Simulation summary

With HSE06 on r²SCAN geometries, we obtain for a Ga atom (neighbours O at 1.85, 1.92, 1.93, 1.95 and 1.97 Å; nearest metal Ga at 2.84 Å; 5.08 Å from the defect) at an O vacancy (charge +1; the missing O was bonded to 4 Ga; nearest metals Ga at 1.8 Å, Ga at 2.2 Å, Ga at 2.2 Å, Ga at 2.3 Å and Ga at 3.4 Å) in Ga2O3 with an amorphous structure (remark: not checked against measurements; a learned potential made the glass; this method's Ga and In couplings were 30 to 70% too small in two measured radicals; the isotropic part lacks core polarization; this form is never the stable one in HSE06) a ⁶⁹Ga isotropic HFC constant of 57.2 MHz, a ⁶⁹Ga principal HFCC (smallest in magnitude) of 54.7 MHz, an intermediate-magnitude ⁶⁹Ga A-tensor principal component of 54.9 MHz and a ⁶⁹Ga hyperfine principal value (largest in magnitude) of 62.0 MHz.
With DFT (r2SCAN), we obtain for an In atom (bonded to 5 O; 3.16 Å from the defect) at interstitial H (charge -1; as H on metal; nearest metals In at 1.8 Å, In at 1.9 Å, In at 3.2 Å, In at 3.3 Å and In at 3.4 Å) in amorphous In2O3 (remark: not checked against measurements; a learned potential made the glass; usually not the lowest form at this charge; includes a lasting rearrangement of the glass; without the cell's charged background, about 0.2 eV higher per unit of positive charge; with the core hole its sign may differ) an In 1s binding energy shift without final-state effects, relative to the In average in the defect-free film of 0.19 eV and an initial-state contribution to the In 1s binding energy shift, referenced to the same atom with no defect present of -0.34 eV.
Calculations on the reaction pyrrole → NC4H4* + H* (by N-H scission, with the H going to the surface's N) on clean (100) surface of TiN (1.16 nm² cell) with rev-vdW-DF2//r²SCAN+rVV10 (remark: not checked against measurements) yield a reaction energy from the separated reactants to the adsorbed products of -0.33 eV.
Calculations on an O atom (bonded to 4 Ga; 3.13 Å from the defect) at an O vacancy (charge 0; the missing O was bonded to 3 Ga; nearest metals Ga at 1.5 Å, Ga at 1.9 Å, Ga at 2.5 Å, Ga at 3.1 Å and Ga at 3.5 Å) in amorphous Ga-Zn oxide (Ga:Zn = 5:1) with HSE06 on r²SCAN geometries (remark: such values missed their lab check; a learned potential made the glass) yield a NQCC C_Q for ¹⁷O of 2.50 MHz.
Calculations on an N atom (bonded to 2 C, and to Si of the surface) of intact adsorbed pyridine on SiO2 (amorphous, dried, strained and exposed Si, free OH: 1.4/nm²) (coverage 0.69 per nm²) with r²SCAN+rVV10 (remark: one small patch, and a learned potential made the glass; the surface is metastable, as it has a lower form) yield a N–C bond length of 1.34 Å, an adsorbate–substrate bond distance d(N–Si) of 1.89 Å and a height h above the top non-H atom of the adsorbate-free slab of 0.2 Å.
Calculations on Me2S adsorbed on hydroxylated α-Al2O3(0001), with 15.3 bridging OH per nm² (coverage 0.73 per nm², intact) with r²SCAN+rVV10 (remark: not checked against measurements) yield an energy of adsorption, negative when adsorption is favorable of -0.53 eV.
With hybrid DFT (HSE06), we obtain for Ir on Si's site in GeSi3 (P-4m2) (an ordered alloy, on the 1c site with 4 Si neighbours at a mean 2.36 Å) (remark: spin-orbit coupling matters here, and is left out; less sure for a partly filled d or f shell; this method missed its lab check) a trap level E_t − E_v (0/1+) of 0.45 eV, a trap depth E_c − E_t (0/1+) of 0.47 eV, a trap level E_t − E_v (1−/0) of 0.71 eV and a trap depth E_c − E_t (1−/0) of 0.22 eV.
Calculations on the gas-phase ion-pair formation e⁻ + Ir(acac)2 → Ir(acac)⁺ + acac⁻ + e⁻ (acac: acetylacetonato) with r²SCAN-D4//ωB97X-D3(BJ) (remark: not checked against measurements) yield a thermochemical reaction threshold ΔE(0 K) of 9.29 eV.
With transition-state theory on optB88-vdW//r²SCAN+rVV10, we obtain for the reaction [C2H3O2]* + Ru(dmbd)(CO)3 → [C2H3O2]Ru(dmbd)(CO)2* + CO (Ru(dmbd)(CO)3 = tricarbonyl(2,3-dimethylbutadiene)ruthenium) at a full inhibitor layer of acetic acid (bound by AcOH → C2H3O2* + ½ H2; 6.7 per nm²) on clean Cu(111) surface (1.48 nm² cell, gas at 10 Pa) (remark: not checked against measurements; an unconfirmed saddle; with estimated vibrations) an Arrhenius activation energy of the reaction from the adsorbed state at 250 °C of 1.85 eV, a common logarithm of the forward reaction rate coefficient (per second, from the adsorbed state) at 250 °C of -6.8, a log10 k_r (reverse reaction, k_r in s⁻¹) at 250 °C of 8.8 and a log10 γ (γ = reaction probability per collision) at 250 °C of -20.9.
Calculations on Ta diffusing interstitially in elemental silicon (Si) (path: the lowest for long-range travel, charge 0) with hybrid DFT (HSE06) (remark: a change of spin could lower the barrier; the same calculation in r2SCAN missed its lab check) yield a lowest principal value of the migration dipole tensor, P_saddle − ⟨P_ground⟩ with the ground state averaged over its orientations (positive when it dilates the lattice) of 4.3 eV, a middle eigenvalue of ΔP = P_saddle − ⟨P_ground state⟩, with ⟨ ⟩ the average over orientations (positive for lattice expansion) of 7.9 eV and a max. principal value of the migration dipole tensor, transition state minus orientational average of the ground state (> 0 for expansion) of 14.1 eV.
With rev-vdW-DF2 with spin-orbit coupling, we obtain for a 5-layer stack of WS2 in AbA BcB AbA BaB CbC stacking (sites lettered from the bottom, anions in capitals) (remark: not checked against measurements) an E_CBM at wave vector 0.53 × ΓK w.r.t. the vacuum above the top surface of -4.291 eV, a wavefunction weight on layer 1 from the bottom at the conduction band edge E_c of 3 %, a wavefunction weight on layer 2 from the bottom at the conduction band edge E_c of 7 %, a wavefunction weight on layer 3 from the bottom at the conduction band edge E_c of 19 %, a wavefunction weight on layer 4 from the bottom at the conduction band edge E_c of 39 % and a wavefunction weight on layer 5 from the bottom at the conduction band edge E_c of 33 %.
With DFT (r2SCAN), we obtain for nitrogen incorporated in place of oxygen in an amorphous oxide of In, Ga and Zn in the atomic ratio 2:1:1 (at an O site originally bonded to Zn at 1.91 Å, Zn at 1.95 Å, In at 2.18 Å, In at 2.28 Å) (remark: a learned potential made the glass; not checked against measurements, and a related check on crystals missed; one site in one model) an O vacancy filling energy relative to ½N2 (q = 0 empty, q = -1 filled, E_F at the CBM, negative if exothermic) of 0.23 eV and an O vacancy filling energy relative to ½N2 (q = +2 empty, q = -1 filled, E_F at the CBM, negative if exothermic) of 0.69 eV.
With HSE06 on r²SCAN geometries, we obtain for an O atom (neighbours Zn at 1.97 Å (which has 4 O), In at 2.17 Å (6 O), Zn at 2.22 Å (5 O), In at 2.26 Å (6 O); 2.48 Å from the defect) with the most spin in its sphere at interstitial H (charge 0; as H on metal; nearest metals Zn at 1.7 Å, Zn at 1.8 Å, Ga at 2.9 Å, Zn at 3.4 Å and Zn at 3.5 Å) in amorphous phase of InGaZnO4 (3 K/ps quench) (remark: a learned potential made the glass; this form is never the stable one in HSE06) a one-third of the trace of the ¹⁷O hyperfine tensor of -28.0 MHz, a principal ¹⁷O HFCC (smallest in magnitude) of 12.0 MHz, an intermediate-magnitude principal value of the ¹⁷O hyperfine tensor of 13.0 MHz and a ¹⁷O HFC tensor principal value of greatest magnitude of -111 MHz.
Calculations on the gas-phase dissociative electron attachment e⁻ + MoCp2(OMe) → MoCp(OMe) + Cp⁻ with r²SCAN-D4//ωB97X-D3(BJ) (remark: not checked against measurements) yield a thermochemical reaction threshold ΔE(0 K) of 1.41 eV.
Calculations on an O atom (bonded to 2 In and 1 Ga; 3.08 Å from the defect) at an O vacancy holding one H (charge +1; as H on metal; the missing O was bonded to 2 In and 1 Ga; nearest metals In at 1.8 Å, In at 2.0 Å, Ga at 2.8 Å, In at 3.6 Å and Ga at 3.7 Å) in amorphous In-Ga oxide (In:Ga = 1:1) with DFT (r2SCAN) (remark: not checked against measurements; a learned potential made the glass; includes a lasting rearrangement of the glass; without the cell's charged background, about 0.2 eV higher per unit of positive charge; with the core hole its sign may differ) yield an O 1s binding energy shift without final-state effects, relative to the O average in the defect-free film of -0.54 eV and an initial-state contribution to the O 1s binding energy shift, referenced to the same atom with no defect present of 0.09 eV.
With ωB97M-V//ωB97X-D3(BJ), we obtain for the gas-phase dissociative ionization e⁻ + HfCl3(OPh) → HfCl2(OPh) + Cl⁺ + 2 e⁻ (remark: not checked against measurements) a thermochemical reaction threshold ΔE(0 K) of 18.28 eV.
Calculations on Ge-substituted Pca2₁ Hf0.5Zr0.5O2, 6.25% of cation sites ((001) film at +2% biaxial strain, one quasi-random Hf15Zr15Ge2O64 cell, uniform polarization reversal with the polar and spacer layers swapping roles) with r²SCAN+rVV10 (remark: this method missed its lab check; the path passes a structure below both polar states; real films switch at far lower fields) yield an intrinsic coercive field from max. dE/dP along the path, forward switching of 25.0 MV/cm and an E_c (intrinsic, max. path slope, backward) of 25.7 MV/cm.
With r²SCAN+rVV10, we obtain for the reaction aniline → NHPh* + H* (by N-H scission, opening one of the surface's Si-N bonds) on a-Si3N4 surface bearing 4.3 NH2 groups and 4.3 NH groups per nm² (1.16 nm² cell) (remark: this method missed its lab check on barriers; its edge-sharing tetrahedra may be unusually reactive; one patch of a glass that a learned potential made; the slab has a lower form) a ΔE‡ relative to the separated reactants of 0.69 eV.
Calculations on a vacancy of N beside a vacancy of N in free-standing monolayer h-BN with dielectric-dependent range-separated hybrid r²SCAN (remark: the conduction band edge is a weakly bound state; such values missed their lab check) yield a trap depth E_c − E_t (1+/2+) of 7.75 eV, a trap depth E_c − E_t (0/1+) of 5.72 eV and a trap depth E_c − E_t (1−/0) of 2.06 eV.
With DFT (r2SCAN), we obtain for a Zn atom (neighbours O at 1.98, 1.98 and 1.99 Å; nearest metal Ga at 2.90 Å; 1.92 Å from the defect) at an O vacancy holding one H (charge 0; as H on metal; the missing O was bonded to 1 Ga and 2 Zn; nearest metals Ga at 1.8 Å, Zn at 1.9 Å, Zn at 2.1 Å, Zn at 3.2 Å and Zn at 3.2 Å) in amorphous multicomponent oxide with In, Ga and Zn cations in a mole ratio of 1:1:4 (remark: not checked against measurements; a learned potential made the glass; the isotropic part lacks core polarization; this form is never the stable one in HSE06) a contact hyperfine coupling to the Zn-67 nucleus of 108 MHz, a principal ⁶⁷Zn HFCC (smallest in magnitude) of 100 MHz, a ⁶⁷Zn HFC tensor principal value of intermediate magnitude of 103 MHz and a largest-magnitude principal value of the ⁶⁷Zn hyperfine tensor of 120 MHz.
With scalar-relativistic MP2, we obtain for an isolated neutral Sc–Ta atom pair (lowest electronic state found, head-on collision, by centre-of-mass energy) (remark: not checked against measurements) a r_min at 300 eV of 0.835 Å, a r_min at 1000 eV of 0.612 Å and a r_min at 3000 eV of 0.4377 Å.
With hybrid DFT (HSE06), we obtain for an O vacancy near the interface of amorphous Al2O3 on amorphous InGaZn4O7 (2.2 Å into the amorphous InGaZn4O7 from interface 1, at a site bonded to 4 Zn, Fermi level at the VBM of amorphous InGaZn4O7, against O2 molecules) (remark: one site in one model; a lower structure may be missing; not checked against measurements) a defect formation energy in charge state +2 of 0.08 eV.
Calculations on the decomposition of chemisorbed or physisorbed SiCl3CH3 to surface-bound SiCl2CH3 and Cl on Co/Si-terminated CoSi(100) with rev-vdW-DF2 (remark: DFT didn't follow the whole path) yield a d_TS(Si-Cl), breaking bond of 2.19 Å, a TS imaginary mode frequency with a frozen slab (absolute value) of 76 cm^-1, a transition-state net Bader charge of the adsorbate of -0.16 e and a zero-point energy correction to the forward activation energy of -0.03 eV.
With hybrid DFT (HSE06), we obtain for wurtzite AlN with Ca on 16.7% of the cation sites and Sn on 16.7% of the cation sites (stress-free, one quasi-random Al32Ca8Sn8N48 cell) (remark: this method missed its lab check) a computed E_g (counting any defect levels) of 2.22 eV.
Calculations on the gas-phase reaction Fe(CO)4(CNMe) → Fe(CO)4 + CNMe (CNMe: methyl isocyanide) with a collision-limit estimate on r²SCAN-D4//PBE0-D3(BJ) (remark: not checked against measurements; a ground state's spin is unsure) yield an upper bound on log10(k∞/s⁻¹) at 200 °C of -3.1, an upper bound on log10(k∞/s⁻¹) at 300 °C of 0.8 and an upper bound on log10(k∞/s⁻¹) at 400 °C of 3.5.
With ωB97M-V//ωB97X-D3(BJ), we obtain for the dissociation of gas-phase ZrCl3(OSiH3)⁺ into ZrCl2(OSiH3)⁺ and Cl (remark: not checked against measurements) an E_diss at 0 K of 1.40 eV.
Calculations on gaseous MnI3 (name: manganese triiodide) with ωB97M-V//ωB97X-D3(BJ) (remark: not checked against measurements; spin-contaminated; lacks the spin-orbit correction) yield a vertical IP of 9.23 eV.
Calculations on the gas-phase dissociation CrO2Cl2⁺ (rearranged) → CrOCl2 + O⁺ with ωB97M-V//ωB97X-D3(BJ) (remark: not checked against measurements; unsure, as CCSD(T) disagrees; the double hybrid and the other functionals disagree) yield an E_diss at 0 K of 5.95 eV.
Calculations on the gas-phase dissociation GeCl(OH)⁺ → GeCl⁺ + OH with ωB97M-V//ωB97X-D3(BJ) (remark: not checked against measurements) yield an E_diss at 0 K of 1.75 eV.
Calculations on an isolated neutral Te–Cs atom pair (lowest electronic state found, head-on collision, by centre-of-mass energy) with scalar-relativistic r²SCAN (remark: not checked against measurements) yield a r_min at 1 eV of 2.355 Å, a r_min at 3 eV of 2.224 Å, a r_min at 10 eV of 1.975 Å, a r_min at 30 eV of 1.678 Å, a r_min at 100 eV of 1.330 Å and a r_min at 300 eV of 1.030 Å.
With HSE06 on r²SCAN+rVV10 geometries, we obtain for In-doped wurtzite AlN with In on 8.33% of cation sites ((0001) film at 0% biaxial strain, one quasi-random Al44In4N48 cell, uniform polarization reversal through the layered hexagonal structure) a computed E_g (at the transition state) of 4.23 eV.
Calculations on the second intermediate in the aqueous cleavage of the Si-Si bond of SiH(OH)-SiH2 in the ring SiH(OH)(SiH2)3 (a cluster model of amorphous silicon) by HF (3 further explicit waters, etchant at 1 mol/L, associative path; at this point: with the bond broken and a new group on the center) with B3LYP-D4/C-PCM yield a Si-Si bond distance (bond to the leaving group) of 4.123 Å, a d(Si–F) of the new bond of 1.649 Å and an angle between the newly formed bond and the leaving-group bond of 99 degrees.